formula  space group  theory  nearest neighbours (H–C) [Å]  nearest neighbours (C–O) [Å]  nearest neighbours (Co–O) [Å]
C5H6CoO4  #13  r2SCAN+rVV10  1.09  1.26  1.94